ωB97M-V//r2SCAN+rVV10 gives the ligand transfer F* + BCl3 → Cl* + BFCl2, which hands Cl to a top Hf atom (originally bonded to 6 F) on HfF₄(100) surface (1.52 nm² cell) (remark: not checked against measurements) an energy of the lowest-energy bound state located relative to the separated reactants of -1.11 eV and a reaction energy from the most stable bound state found to the separated products of 0.72 eV.

RPBE//r2SCAN+rVV10 gives the ligand transfer F* + SiCl(CH3)3 → Cl* + SiF(CH3)3, which hands Cl to a top Ga atom (originally bonded to 3 F and 2 O) on fluorinated beta-Ga₂O₃(010), 11.6 F/nm² (1.37 nm² cell) (remark: not checked against measurements; the surface is metastable, as it has a lower form) an energy of the lowest-energy bound state located relative to the separated reactants of -0.59 eV and a reaction energy from the most stable bound state found to the separated products of 0.03 eV.